DFT results

At the r2SCAN+rVV10 level, the (0 0 1) surface of chalcopyrite SnCdSb₂ shows a surface energy of 0.64 J/m².
According to r2SCAN meta-GGA, MoTiSi₂ in Pmc2₁ has an energy of formation of -0.51 eV per atom.
According to r2SCAN meta-GGA, PbHgSr₂ in P4/mmm (species: N2, one step: N2) has an energy given off on taking up N2 of 0.84 eV per molecule and a mass that the first step takes up as N2 of 4.8 %.
At the r2SCAN meta-GGA level, Sc₄BN₅ in Pca2₁ shows an energy of formation of -1.93 eV per atom.
According to r2SCAN+rVV10, the (111) surface of KFeSe2 in C2/c has a work function of 4.49 eV.
According to HSE06 hybrid DFT, Bi2UO6 in P-3m1 has a calculated least direct gap of 3.14 eV.
According to r2SCAN+U, CuCoF3 in Pmma has a net moment of 0.00 μB per atom.
At the DFT (PBEsol) level, Ta₅SiC₄ in P6₃/mmc shows a shear modulus of 162.4 GPa and a Young's modulus of 411 GPa.
At the r2SCAN meta-GGA level, Cr3Ru4Zn in Im-3m shows a volume of 13.3 Å³ per atom.
According to r2SCAN meta-GGA, Ta₄Ba₅O₁₅ in P3̄m1 has a shear modulus of 67 GPa and a Young's modulus of 171 GPa.
At the r2SCAN+rVV10 level, MoSnHfTe₆ in P3 shows a density of 7.09 g/cm³, an energy above competing phases of 33 meV/atom, a cohesive energy of 3.93 eV/atom and a states at Fermi level of 0.14 per eV per atom.
At the r2SCAN+DMFT at 600 K with a fixed double counting, paramagnetic level, AuPd₆Fe in I4₁/amd shows a paramagnet's gap by DMFT of 0.0 eV, a largest instantaneous local moment along one axis by DMFT of 3.14 μB and a paramagnet's largest lasting local moment along one axis by DMFT of 3.05 μB.
According to r2SCAN meta-GGA, the (101) surface of LiTaNb2N4 in Pmma has a surface energy of 2.33 J/m².
According to r2SCAN meta-GGA, RuScAs in P6̄2m has a volume of 16.1 Å³ per atom.
At the r2SCAN+U+rVV10 level, CoSnNbO6 in P-31m shows an energy of formation of -2.03 eV per atom.
At the r2SCAN meta-GGA level, the (10-11) surface of YPd4Ga3 in R3 shows a surface energy of 1.11 J/m².